First-principles data

formula & symmetry & case & method & d(H–O) at the defect [angstrom] & H...O separation between the hydrogen of the defect and the closest acceptor it points towards [angstrom] & average Al–O bond length over 4 bonds to the defect Al [angstrom] & total spin moment m_spin [Bohr magnetons] \\
\hline
rutile GeO2 & No. 136 & H_i-Al_Ge, q = 0, point group C1 & r2SCAN meta-GGA & 0.984 & 1.967 & 1.867 & 0 \\